Within PBEsol, body-centered cubic Rb (+2% strain applied along the [001] axis) is found to have an electronic density of states near the Fermi level (within about 0.2 eV) of 0.887 states/eV per atom, a ⟨v_F⟩ of 7.296 10⁵ m/s, a strain-induced change in total energy of -0.235 meV/atom and a stress along the uniaxial loading direction (positive for tension) of -0.032 GPa.
Within SCAN, cubic perovskite YAlO3 (Pm-3m) is found to have a hole conductivity effective mass (directional harmonic mean) of 0.759 m₀.
MgCo6P4 (P-6m2) was studied in SCAN (remark: doubtful: it includes the strain energy of another functional's geometry), where its ΔH_f equals -0.6 eV atom⁻¹.
Within PBEsol, Al5P2As2Sb (I-4m2) (remark: doubtful) is found to have a hole conductivity effective mass (directional harmonic mean) of 0.411 m₀.
cubic BaTiO3 (Pm-3m) (-1% biaxial strain in the (001) plane) was studied in WC, where its calculated direct band gap equals 1.869 eV. Experimentally, unstrained BaTiO3 (Pm-3m) has a band gap of 3.41 eV (thermal gap from high-temperature equilibrium conductivity (above 600 C), conductivity minimum vs PO2).
Within HSE06@PBE, Cs2PbO3 (Cmc21) (under 2 GPa pressure) is found to have a calculated direct band gap of 3.139 eV.
SnSiO4 (C2) (under 3 GPa pressure) was studied in PBEsol+D3(BJ), where its electron effective mass equals 0.72 m₀.
Within GW (G0W0@PBE), Cu2ClI (P3m1) is found to have a calculated direct band gap of 1.072 eV.